crystal & symmetry & system & functional & remark & result \\
\hline
hexagonal AgNdSn & P6₃mc, hexagonal & - & PET-OMat-S (machine-learned potential) & - & ΔHf -0.6 eV/atom \\
cubic GaGePt & F4̄3m, cubic & gold at the platinum position (Au_Pt), 1 of 8 replaced & DFT-LDA & doubtful: it includes the strain energy of another functional's geometry & substitutional energy 1.0 eV \\
trigonal Si₂Ta & P3₁12, trigonal & chromium at the tantalum position (Cr_Ta), 1 of 9 replaced & r²SCAN & - & electronic density of states near the Fermi level (within about 0.4 eV) 0.295 states/eV per atom \\
monoclinic S₂Se₄Zr₃ & C2/m, monoclinic & - & GLLB-SC & doubtful & conduction-band effective mass 0.55 mₑ \\
tetragonal NiTi₂Zn₅ & I4/mmm, tetragonal & (100) slab, film thickness 7.7 Å & MACE-MPA-0 (machine-learned potential) & - & surface energy σ 1.4 J/m^2 \\
tetragonal CuIn₄Mg & I4/mcm, tetragonal & neutral copper monovacancy (V_Cu), 24-atom supercell, referenced to the pure elements & HSE & doubtful: it includes the strain energy of another functional's geometry & ΔEf 0.6 eV \\
Ca4Zn3Sn & R-3m & Ga substituting for Zn (8-fold site), 1 in 12 & HSE & - & substitutional energy -0.7 eV \\
AuAgIn & I4mm & (110) surface, 6.7 Å film & GGA-PBEsol & - & surface energy σ 0.7 J/m^2 \\